| Compound | Space group | Functional | Average volume per atom [Å^3/atom] |
|---|---|---|---|
| CsF2Na | P4/mmm | r2SCAN+D3(BJ) | 21.8 |